DFT results

BiFeO3 [Pcca] | HSE | formation energy -1.4 eV/atom
BaTh2Sb2S [P4/nmm] | r2SCAN+rVV10 | net magnetic moment 0.0 μB/atom